We ran DD-RSH-CAM, with the vacuum from r²SCAN+rVV10 on the (010) surface of VO(AsO4) (space group C2) and found that its ionization energy (IE) calculated with the DD-RSH-CAM hybrid functional is 10.97 eV and its electron affinity χ calculated with DD-RSH-CAM is 5.98 eV.
When CaIrO3-type sodium magnesium fluoride is calculated with TASK, the theoretical Eg^dir − Eg (TASK) is 0.00 eV.
When CsThAu4 (space group P6/mmm) is calculated with the learned potential PET-MAD, at its own relaxed structure and not DFT's, the equilibrium volume predicted by a machine-learned interatomic potential is 29.08 Å3/atom, the E_f (MLIP energies, MLIP-relaxed geometries) is -0.591 eV per atom and the ML-potential decomposition energy (negative if stable, all structures relaxed with the same potential) is -2 meV/atom.
When Ba5Ta2Nb2O15 (space group P-3m1) is calculated with r2SCAN meta-GGA, the theoretical band-gap energy is 3.08 eV.